Relaxed structures from a DFT study of C on Ge's site at the perfect screw dislocation in Ge (Fd-3m)

They can include metastable forms and reference structures, such as a clean host or a free molecule. Learned potentials proposed many of the starting structures, and made any amorphous part.

The defect in the dipole's cell (CGe575, charge +2), relaxed in r2SCAN:
576
Lattice="21.2816 -19.7002 2.0054 20.7081 19.7002 -2.014 0 0 16.0607" pbc="T T T"
Ge 30.175 10.245 -1.005
Ge 27.841 9.468 -0.779
Ge 13.855 6.935 -0.674
Ge 13.854 9.406 -0.748
Ge 25.526 6.187 -0.568
Ge 16.183 10.207 -0.589
Ge 23.174 10.28 -0.573
Ge 25.486 13.585 -0.612
Ge 18.551 6.138 -0.493
Ge 20.867 6.978 -0.483
Ge 20.856 9.441 -0.528
Ge 16.187 12.665 -0.55
Ge 23.165 12.745 -0.519
Ge 18.497 13.503 -0.477
Ge 18.439 15.963 -0.355
Ge 18.585 3.677 -0.343
Ge 20.754 16.815 -0.326
Ge 20.71 19.272 -0.056
Ge 14.187 -0.473 0.05
Ge 16.445 0.381 -0.031
Ge 40.799 0.393 -0.001
Ge 5.834 0.47 0.083
Ge 30.09 0.492 0.283
Ge 25.809 -3.668 0.398
Ge 14.114 -2.939 0.379
Ge 5.713 2.919 0.375
Ge 36.068 3.608 0.401
Ge 28.149 -2.825 0.535
Ge 33.757 2.743 0.526
Ge 8.045 3.672 0.63
Ge 11.826 -6.298 0.75
Ge 11.833 -3.876 0.67
Ge 8.044 6.152 0.735
Ge 30.467 -6.97 0.874
Ge 31.355 6.96 0.876
Ge 30.463 -9.436 0.955
Ge 10.358 9.42 1.012
Ge 31.36 9.423 0.951
Ge 9.471 -6.992 1.083
Ge 10.358 6.954 1.092
Ge 32.785 -6.178 1.239
Ge 29.005 6.254 1.205
Ge 12.694 10.194 1.24
Ge 32.793 -3.713 1.255
Ge 29.001 3.828 1.281
Ge 26.678 10.281 1.28
Ge 26.673 12.752 1.344
Ge 7.06 -2.777 1.436
Ge 12.747 2.804 1.402
Ge 15.04 6.124 1.386
Ge 17.357 9.401 1.436
Ge 24.35 9.467 1.418
Ge 15.013 13.476 1.447
Ge 15.063 3.656 1.544
Ge 22.042 6.166 1.532
Ge 17.366 6.941 1.487
Ge 24.359 7.004 1.452
Ge 19.674 10.24 1.478
Ge 19.666 12.701 1.526
Ge 21.979 13.541 1.512
Ge 4.745 -3.644 1.56
Ge 35.107 -2.956 1.584
Ge 26.717 2.908 1.582
Ge 10.752 -0.567 1.678
Ge 19.761 2.857 1.699
Ge 22.069 3.702 1.675
Ge 21.935 16.001 1.655
Ge 34.982 -0.505 1.878
Ge 26.646 0.444 1.916
Ge 17.54 -0.448 2.039
Ge 24.388 -0.403 1.994
Ge 2.284 0.433 1.984
Ge 12.968 0.374 1.964
Ge 19.845 0.4 1.984
Ge 37.297 0.362 1.986
Ge 6.971 -0.341 2.114
Ge 20.033 -16.85 2.278
Ge 22.338 -15.992 2.296
Ge 22.265 -3.699 2.299
Ge 17.6 -2.909 2.285
Ge 24.582 -2.85 2.338
Ge 22.321 -13.531 2.439
Ge 19.961 -7.001 2.446
Ge 15.29 -3.754 2.388
Ge 37.255 2.812 2.36
Ge 4.54 3.738 2.387
Ge 17.655 -12.775 2.481
Ge 24.635 -12.688 2.514
Ge 17.651 -10.308 2.535
Ge 19.969 -9.466 2.49
Ge 15.302 -6.215 2.53
Ge 22.277 -6.16 2.457
Ge 15.336 -13.619 2.573
Ge 24.637 -10.226 2.55
Ge 26.964 -6.925 2.627
Ge 10.621 -2.893 2.617
Ge 12.987 -9.503 2.739
Ge 26.953 -9.383 2.691
Ge 12.988 -7.05 2.744
Ge 29.327 -3.659 2.699
Ge 32.55 3.629 2.66
Ge 29.301 -6.131 2.822
Ge 9.198 3.009 2.764
Ge 32.547 6.1 2.804
Ge 30.114 0.574 2.93
Ge 9.099 0.599 3.05
Ge 30.177 10.259 3.016
Ge 33.982 -7.057 3.245
Ge 8.298 -6.134 3.162
Ge 30.202 2.985 3.21
Ge 11.546 6.117 3.171
Ge 8.309 -3.658 3.284
Ge 31.639 -2.906 3.321
Ge 11.549 3.646 3.317
Ge 27.852 7.002 3.279
Ge 13.862 9.398 3.3
Ge 27.847 9.467 3.266
Ge 13.868 6.934 3.364
Ge 16.188 10.209 3.43
Ge 23.169 10.272 3.441
Ge 25.481 13.572 3.392
Ge 18.542 6.13 3.52
Ge 25.527 6.192 3.456
Ge 20.86 6.972 3.529
Ge 20.849 9.435 3.485
Ge 16.181 12.668 3.465
Ge 23.162 12.736 3.494
Ge 18.494 13.51 3.542
Ge 36.281 -3.767 3.59
Ge 3.533 -2.841 3.624
Ge 16.254 2.832 3.617
Ge 25.55 3.732 3.587
Ge 38.583 -2.919 3.693
Ge 23.243 2.888 3.704
Ge 18.573 3.668 3.667
Ge 18.469 15.971 3.684
Ge 20.771 16.822 3.704
Ge 38.535 -0.46 3.938
Ge 27.983 -0.351 3.868
Ge 3.375 -0.396 3.985
Ge 21.012 -0.422 4.022
Ge 16.305 0.379 3.992
Ge 23.297 0.431 3.991
Ge 33.972 0.363 4.013
Ge 40.833 0.396 3.989
Ge 20.693 19.278 3.99
Ge 13.986 -0.485 4.1
Ge 5.633 0.457 4.064
Ge 23.518 -16.812 4.279
Ge 18.858 -16.037 4.32
Ge 18.78 -3.729 4.305
Ge 21.094 -2.88 4.28
Ge 31.765 -0.591 4.297
Ge 18.795 -6.192 4.447
Ge 25.761 -3.643 4.427
Ge 14.111 -2.937 4.391
Ge 5.71 2.922 4.391
Ge 36.068 3.638 4.43
Ge 18.834 -13.573 4.468
Ge 25.807 -13.504 4.524
Ge 21.15 -12.726 4.456
Ge 21.145 -10.261 4.501
Ge 23.464 -9.419 4.543
Ge 16.479 -7.03 4.524
Ge 23.462 -6.954 4.49
Ge 28.077 -2.783 4.548
Ge 14.168 -12.796 4.628
Ge 16.483 -9.494 4.558
Ge 25.783 -6.112 4.589
Ge 11.777 -3.689 4.646
Ge 33.751 2.791 4.573
Ge 28.128 -12.686 4.698
Ge 14.167 -10.337 4.696
Ge 28.13 -10.229 4.715
Ge 7.988 3.861 4.685
Ge 11.782 -6.171 4.751
Ge 8 6.281 4.766
Ge 30.47 -6.989 4.9
Ge 31.361 6.943 4.882
Ge 30.459 -9.449 4.97
Ge 10.364 9.431 5.03
Ge 31.358 9.411 4.96
Ge 9.465 -6.973 5.109
Ge 10.354 6.971 5.103
Ge 32.822 -6.298 5.235
Ge 29.047 6.138 5.24
Ge 32.834 -3.879 5.316
Ge 29.052 3.657 5.344
Ge 12.691 10.213 5.284
Ge 26.662 10.301 5.295
Ge 7.063 -2.818 5.42
Ge 15.039 6.11 5.42
Ge 24.344 9.466 5.434
Ge 26.658 12.761 5.364
Ge 12.759 2.765 5.453
Ge 22.034 6.168 5.546
Ge 17.366 6.933 5.507
Ge 24.35 7.003 5.468
Ge 17.358 9.396 5.454
Ge 19.677 10.239 5.495
Ge 19.669 12.703 5.541
Ge 15.016 13.479 5.467
Ge 21.985 13.546 5.528
Ge 4.741 -3.665 5.565
Ge 35.111 -2.944 5.596
Ge 26.718 2.912 5.603
Ge 15.072 3.635 5.576
Ge 9.065 0.553 5.693
Ge 19.753 2.858 5.709
Ge 22.062 3.706 5.686
Ge 21.94 16.009 5.685
Ge 35.19 -0.482 5.928
Ge 26.847 0.462 5.898
Ge 17.535 -0.453 6.001
Ge 6.85 -0.388 5.98
Ge 24.526 -0.393 6.004
Ge 19.821 0.399 5.971
Ge 37.445 0.371 6.007
Ge 12.848 0.327 6.13
Ge 2.284 0.433 6.055
Ge 20.047 -16.848 6.289
Ge 22.351 -15.998 6.309
Ge 22.268 -3.686 6.33
Ge 17.593 -2.911 6.285
Ge 15.285 -3.76 6.403
Ge 24.586 -2.839 6.387
Ge 37.28 2.815 6.364
Ge 4.54 3.741 6.401
Ge 22.329 -13.535 6.453
Ge 17.66 -12.76 6.5
Ge 24.643 -12.692 6.529
Ge 19.974 -9.456 6.509
Ge 19.967 -6.992 6.465
Ge 15.302 -6.221 6.535
Ge 22.285 -6.15 6.475
Ge 15.342 -13.601 6.602
Ge 17.655 -10.297 6.553
Ge 24.637 -10.232 6.565
Ge 26.959 -6.95 6.636
Ge 9.197 2.88 6.633
Ge 12.981 -9.502 6.723
Ge 26.962 -9.416 6.699
Ge 12.979 -7.039 6.708
Ge 29.284 -3.665 6.693
Ge 32.514 3.63 6.708
Ge 29.282 -6.136 6.834
Ge 10.623 -3.022 6.778
Ge 32.528 6.106 6.83
Ge 31.73 -0.632 6.943
Ge 30.175 10.245 7.026
Ge 10.719 -0.612 7.064
Ge 8.277 -6.131 7.187
Ge 11.526 6.118 7.181
Ge 33.977 -7.034 7.303
Ge 8.269 -3.66 7.331
Ge 31.629 -3.034 7.276
Ge 11.509 3.642 7.301
Ge 27.843 7.011 7.252
Ge 13.852 9.408 7.334
Ge 27.842 9.466 7.255
Ge 30.207 2.863 7.375
Ge 13.855 6.936 7.385
Ge 16.185 10.203 7.446
Ge 25.487 13.584 7.419
Ge 18.552 6.138 7.539
Ge 25.526 6.187 7.464
Ge 20.868 6.977 7.548
Ge 20.856 9.44 7.503
Ge 23.175 10.279 7.458
Ge 16.186 12.66 7.476
Ge 23.165 12.744 7.513
Ge 36.281 -3.765 7.595
Ge 3.55 -2.844 7.641
Ge 16.278 2.83 7.644
Ge 25.542 3.727 7.608
Ge 18.494 13.506 7.558
Ge 38.578 -2.914 7.718
Ge 23.232 2.889 7.711
Ge 18.586 3.677 7.687
Ge 18.43 15.964 7.72
Ge 20.747 16.818 7.73
Ge 33.853 0.315 7.877
Ge 38.531 -0.46 8.007
Ge 3.514 -0.393 8.01
Ge 20.986 -0.422 8.01
Ge 27.866 -0.407 8.033
Ge 16.445 0.38 7.999
Ge 23.29 0.429 7.958
Ge 40.81 0.401 8.033
Ge 20.71 19.277 7.983
Ge 14.187 -0.473 8.08
Ge 5.832 0.472 8.116
Ge 23.516 -16.807 8.306
Ge 18.873 -16.025 8.33
Ge 18.761 -3.724 8.317
Ge 21.069 -2.879 8.294
Ge 30.08 0.534 8.307
Ge 14.115 -2.939 8.407
Ge 5.714 2.923 8.407
Ge 36.076 3.618 8.43
Ge 18.844 -13.565 8.481
Ge 25.812 -13.499 8.549
Ge 21.157 -12.722 8.467
Ge 21.15 -10.26 8.515
Ge 16.468 -7.03 8.54
Ge 23.462 -6.956 8.506
Ge 18.785 -6.188 8.461
Ge 25.79 -3.658 8.461
Ge 14.151 -12.781 8.648
Ge 16.475 -9.493 8.575
Ge 23.467 -9.419 8.557
Ge 25.783 -6.122 8.602
Ge 28.128 -2.826 8.633
Ge 33.764 2.749 8.553
Ge 14.148 -10.311 8.711
Ge 11.833 -3.877 8.699
Ge 8.045 3.679 8.663
Ge 28.124 -12.662 8.765
Ge 28.13 -10.208 8.76
Ge 11.826 -6.299 8.78
Ge 8.047 6.161 8.767
Ge 30.468 -6.969 8.916
Ge 31.355 6.961 8.909
Ge 30.465 -9.434 8.987
Ge 10.361 9.435 9.047
Ge 31.359 9.424 8.982
Ge 9.471 -6.992 9.114
Ge 10.36 6.965 9.127
Ge 29.006 6.254 9.248
Ge 32.788 -6.18 9.267
Ge 29.002 3.828 9.333
Ge 12.672 10.262 9.307
Ge 26.679 10.28 9.312
Ge 12.749 2.802 9.435
Ge 15.045 6.116 9.428
Ge 24.351 9.467 9.448
Ge 26.675 12.752 9.375
Ge 32.791 -3.717 9.451
Ge 7.06 -2.776 9.467
Ge 17.367 6.941 9.52
Ge 24.36 7.004 9.483
Ge 17.36 9.402 9.47
Ge 19.677 10.239 9.51
Ge 15.009 13.471 9.468
Ge 21.978 13.542 9.544
Ge 4.746 -3.645 9.593
Ge 35.112 -2.949 9.604
Ge 26.716 2.908 9.617
Ge 15.066 3.65 9.581
Ge 22.043 6.165 9.563
Ge 19.665 12.7 9.559
Ge 10.753 -0.567 9.708
Ge 19.762 2.856 9.73
Ge 22.07 3.701 9.706
Ge 21.941 16.001 9.695
Ge 34.985 -0.5 9.908
Ge 26.646 0.442 9.946
Ge 24.385 -0.402 10.027
Ge 2.285 0.438 10.02
Ge 12.969 0.373 9.996
Ge 19.844 0.399 10.015
Ge 37.299 0.367 10.014
Ge 17.54 -0.451 10.068
Ge 6.971 -0.34 10.144
Ge 20.042 -16.842 10.309
Ge 22.346 -15.986 10.328
Ge 22.244 -3.699 10.336
Ge 17.598 -2.912 10.314
Ge 15.288 -3.755 10.417
Ge 24.551 -2.849 10.383
Ge 37.258 2.816 10.387
Ge 4.547 3.751 10.419
Ge 22.326 -13.525 10.471
Ge 17.657 -12.77 10.512
Ge 24.64 -12.682 10.545
Ge 19.968 -9.464 10.521
Ge 19.959 -7.001 10.476
Ge 22.274 -6.16 10.487
Ge 15.338 -13.613 10.604
Ge 17.651 -10.305 10.566
Ge 24.642 -10.22 10.582
Ge 15.302 -6.216 10.56
Ge 10.623 -2.894 10.646
Ge 26.959 -9.373 10.722
Ge 26.964 -6.916 10.655
Ge 32.554 3.624 10.687
Ge 12.987 -9.503 10.77
Ge 12.988 -7.05 10.775
Ge 29.435 -3.668 10.802
Ge 9.199 3.011 10.794
Ge 32.546 6.096 10.835
Ge 29.302 -6.124 10.863
Ge 30.126 0.519 10.957
Ge 30.177 10.259 11.047
Ge 9.1 0.601 11.078
Ge 8.299 -6.134 11.192
Ge 30.216 2.943 11.245
Ge 11.546 6.12 11.201
Ge 33.947 -6.956 11.33
Ge 8.312 -3.658 11.313
Ge 11.55 3.648 11.347
Ge 27.852 7.004 11.315
Ge 13.858 9.413 11.329
Ge 27.848 9.468 11.3
Ge 13.866 6.944 11.394
Ge 25.482 13.573 11.421
Ge 25.527 6.193 11.488
Ge 20.853 9.433 11.515
Ge 16.186 10.216 11.461
Ge 23.171 10.272 11.471
Ge 16.173 12.675 11.497
Ge 23.163 12.735 11.524
Ge 36.189 -3.784 11.644
Ge 16.259 2.823 11.647
Ge 25.549 3.732 11.62
Ge 18.544 6.13 11.551
Ge 20.861 6.97 11.559
Ge 18.488 13.51 11.572
Ge 31.84 -3.013 11.683
Ge 3.537 -2.84 11.658
Ge 23.241 2.889 11.736
Ge 18.573 3.667 11.698
Ge 18.452 15.971 11.716
Ge 20.76 16.821 11.734
Ge 38.514 -2.922 11.758
Ge 27.981 -0.368 11.896
Ge 38.516 -0.465 11.974
Ge 3.378 -0.394 12.017
Ge 16.307 0.372 12.022
Ge 23.294 0.433 12.023
Ge 33.974 0.369 12.043
Ge 40.82 0.391 12.024
Ge 20.689 19.276 12.021
Ge 13.987 -0.488 12.13
Ge 21.01 -0.423 12.053
Ge 5.635 0.461 12.094
Ge 23.523 -16.804 12.312
Ge 18.861 -16.034 12.35
Ge 18.771 -3.73 12.339
Ge 21.08 -2.881 12.316
Ge 25.756 -3.648 12.449
Ge 14.112 -2.939 12.422
Ge 31.786 -0.602 12.378
Ge 5.712 2.926 12.422
Ge 18.835 -13.571 12.499
Ge 21.15 -12.725 12.487
Ge 21.145 -10.261 12.532
Ge 23.458 -6.956 12.519
Ge 18.793 -6.193 12.478
Ge 36.071 3.637 12.458
Ge 25.821 -13.485 12.556
Ge 16.481 -9.495 12.59
Ge 23.463 -9.42 12.573
Ge 16.478 -7.032 12.555
Ge 25.776 -6.115 12.617
Ge 28.076 -2.8 12.57
Ge 33.759 2.793 12.6
Ge 14.167 -12.798 12.66
Ge 28.145 -12.653 12.729
Ge 14.165 -10.339 12.728
Ge 28.16 -10.184 12.746
Ge 11.777 -3.69 12.677
Ge 7.99 3.868 12.714
Ge 11.782 -6.171 12.782
Ge 8.004 6.29 12.794
Ge 30.523 -6.889 12.933
Ge 31.36 6.939 12.912
Ge 30.501 -9.376 13.001
Ge 31.357 9.409 12.991
Ge 9.466 -6.973 13.14
Ge 10.357 6.984 13.128
Ge 10.367 9.449 13.053
Ge 32.823 -5.908 13.279
Ge 29.05 6.125 13.269
Ge 12.674 10.283 13.277
Ge 26.661 10.305 13.325
C 32.839 -3.851 13.375
Ge 7.07 -2.817 13.448
Ge 29.062 3.637 13.371
Ge 15.044 6.099 13.438
Ge 26.657 12.764 13.394
Ge 12.76 2.763 13.482
Ge 17.366 6.935 13.535
Ge 24.35 7.003 13.499
Ge 17.359 9.399 13.481
Ge 24.345 9.467 13.464
Ge 19.679 10.237 13.523
Ge 15.011 13.485 13.506
Ge 4.751 -3.664 13.592
Ge 34.8 -3.084 13.592
Ge 26.722 2.908 13.631
Ge 15.075 3.628 13.601
Ge 22.034 6.169 13.577
Ge 19.67 12.701 13.567
Ge 21.985 13.544 13.555
Ge 9.067 0.555 13.72
Ge 19.753 2.857 13.74
Ge 22.06 3.707 13.717
Ge 21.951 16.007 13.702
Ge 26.847 0.459 13.923
Ge 35.115 -0.576 13.954
Ge 17.536 -0.455 14.034
Ge 6.853 -0.387 14.009
Ge 24.525 -0.395 14.033
Ge 37.387 0.307 14.038
Ge 19.821 0.399 14.003
Ge 2.281 0.432 14.085
Ge 12.849 0.326 14.16
Ge 20.039 -16.854 14.321
Ge 22.346 -16.001 14.341
Ge 17.59 -2.913 14.32
Ge 15.283 -3.76 14.436
Ge 22.264 -3.689 14.358
Ge 24.582 -2.844 14.408
Ge 37.248 2.772 14.394
Ge 4.538 3.739 14.431
Ge 22.327 -13.539 14.483
Ge 17.659 -12.762 14.53
Ge 19.972 -9.457 14.54
Ge 19.966 -6.994 14.496
Ge 22.283 -6.152 14.505
Ge 15.344 -13.602 14.633
Ge 24.642 -12.694 14.559
Ge 17.655 -10.298 14.584
Ge 24.638 -10.234 14.593
Ge 15.301 -6.222 14.567
Ge 26.962 -9.418 14.73
Ge 12.978 -7.041 14.739
Ge 26.949 -6.956 14.665
Ge 29.343 -3.675 14.661
Ge 9.198 2.881 14.66
Ge 32.519 3.624 14.734
Ge 12.98 -9.503 14.754
Ge 10.624 -3.021 14.809
Ge 29.267 -6.136 14.859
Ge 32.527 6.101 14.86
Ge 31.789 -3.144 15.001
Ge 31.753 -0.68 14.966
Ge 10.719 -0.61 15.094
Ge 8.278 -6.13 15.217
Ge 11.525 6.119 15.203
Ge 33.952 -6.935 15.29
Ge 11.509 3.644 15.326
Ge 27.842 7.012 15.275
Ge 8.272 -3.659 15.361
Ge 30.221 2.83 15.4
Ge 36.189 -3.767 15.586
Ge 25.543 3.726 15.635
Ge 38.52 -2.92 15.72
Ge 3.558 -2.845 15.663
Ge 16.278 2.829 15.673
Ge 23.233 2.888 15.741
Ge 33.846 0.305 15.912
Ge 38.517 -0.471 16.035
Ge 3.516 -0.395 16.037
Ge 20.988 -0.422 16.04
Ge 23.292 0.428 15.987
Ge 27.86 -0.402 16.058
Ge 23.514 -16.809 16.336
Ge 18.764 -3.724 16.35
Ge 21.074 -2.879 16.325
Ge 18.849 -16.054 16.361
Ge 18.832 -13.585 16.51
Ge 21.147 -12.735 16.497
Ge 21.145 -10.269 16.544
Ge 23.459 -6.962 16.536
Ge 18.785 -6.188 16.493
Ge 25.811 -13.501 16.579
Ge 16.475 -9.494 16.606
Ge 23.464 -9.426 16.586
Ge 16.468 -7.031 16.572
Ge 25.78 -6.13 16.632
Ge 14.151 -12.784 16.679
Ge 14.148 -10.313 16.741
Ge 28.123 -12.664 16.795
Ge 28.129 -10.211 16.79
